DFT results

r²SCAN gives BeCN2 (No. 122) an energy offset between the first and second valence bands of 0.02 eV.
r2SCAN+rVV10 gives GdNpSe4 (No. 44) a nearest-neighbour spacing d(Se–Se) of 2.73 angstrom, a first-neighbor distance r(Gd–Se) of 2.85 angstrom and a first-neighbor distance r(Np–Se) of 2.85 angstrom.
r²SCAN gives Sc5RuIn4 (P4/mmm) an ε2 at 0.5 eV excluding the intraband (Drude) term of 39, an ε2 at 0.75 eV excluding the intraband (Drude) term of 29, an ε2 at 1 eV excluding the intraband (Drude) term of 29, an ε2 at 1.25 eV excluding the intraband (Drude) term of 25, an ε2 at 1.5 eV excluding the intraband (Drude) term of 20 and an ε2 at 2 eV excluding the intraband (Drude) term of 18.
r²SCAN gives MoPd6Pt2 (No. 12) a real part of the relative permittivity at 633 nm of -20 and an imaginary part of the relative permittivity at 633 nm of 38.
r2SCAN+rVV10 gives the 121Sb Mössbauer resonance in Rb2AcSbTe4 (No. 10) an isomeric shift of Sb referred to InSb of -7.24 mm/s, a signed quadrupole coupling constant (QCC) of Sb of 1.18 mm/s, a zz component of the Sb electric-field-gradient tensor in its principal axis system of -2.70 ×10²¹ V/m² and a Sb-site field-gradient asymmetry parameter of 0.69.
r²SCAN predicts that Sc5ZrAl4 (No. 123) has a Bader partial charge averaged over Sc sites of 1.25 e, a Bader partial charge averaged over Zr sites of -0.82 e and a Bader partial charge averaged over Al sites of -1.36 e.
r²SCAN predicts that La3Ga2Sn3 (No. 63) has an electron occupation of the 5d subshell per lanthanum atom of 2.2, an occupied La 5d band center relative to the Fermi level of -2.06 eV, an electron occupation of the 4f subshell per lanthanum atom of 0.1, an occupied La 4f band center relative to the Fermi level of -1.36 eV, an electron occupation of the 4s subshell per gallium atom of 1.2 and an occupied Ga 4s band center relative to the Fermi level of -5.80 eV.
r2SCAN+rVV10 predicts that CrSbS4 (C2/m) has a m*e (∥ layers) of 1.3 m_0, a m*_DOS (electrons) of 3.2 m_0, an effective density of states at the conduction band edge at 300 K of 1.4e+20 per cm³, a splitting between the lowest CB and the next like-spin CB of 0.72 eV, an effective mass of holes of 1.1 m_0 and a mh* (∥ layers) of 3.3 m_0.
r2SCAN+rVV10 gives K3Y3ZrTe8 (No. 166) a zz component of the Zr electric-field-gradient tensor in its principal axis system of -0.83 ×10²¹ V/m², a Zr-site field-gradient asymmetry parameter of 0.00, a magnitude of CQ(Zr) of 3.55 MHz and a highest Zr NQR frequency of 1.06 MHz.
r²SCAN predicts that the 121Sb Mössbauer resonance in Sr3Sn4Sb (No. 140) has an isomeric shift of Sb referred to InSb of 0.47 mm/s, a signed quadrupole coupling constant (QCC) of Sb of -1.41 mm/s, a zz component of the Sb electric-field-gradient tensor in its principal axis system of 3.22 ×10²¹ V/m² and a Sb-site field-gradient asymmetry parameter of 0.00.
r²SCAN predicts that WRu3 (P63/mmc) has a modulus of rigidity of 173 GPa, an E-modulus of 443 GPa, a Poisson's ratio (μ) of 0.28, a density ρ of 14.4 g cm⁻³, a K of 335 GPa and a universal anisotropic index of 0.04.
HSE06 predicts that LaAgMgTe3 (No. 11) has a calculated minimum vertical gap between the valence and conduction bands of 1.23 eV, a calculated Eg^SOC of 0.87 eV and a calculated Eg^dir (with SOC) of 1.08 eV.
r²SCAN predicts that Tm2Ni2Sn (P4/mbm) has a width of the photon-energy range with hyperbolic dispersion of 0.00 eV and a mean imaginary part of the interband dielectric function from 800 to 2500 nm of 38.
r2SCAN+rVV10 predicts that Ba6SbSe4 (No. 63) has a Ba-5d N(EF) per eV per Ba atom of 0.16, a Sb-5s N(EF) per eV per Sb atom of 0.004, a Sb-5p N(EF) per eV per Sb atom of 0.039 and a Se-4p N(EF) per eV per Se atom of 0.011.
r²SCAN gives Tl2Mn2ZrSe4 (C2/m) a volume of 24.7 Å³/atom.
r²SCAN predicts that InTi5S8 (C2/m) has a Bader partial charge averaged over In sites of 0.75 e, a Bader partial charge averaged over Ti sites of 1.70 e and a Bader partial charge averaged over S sites of -1.16 e.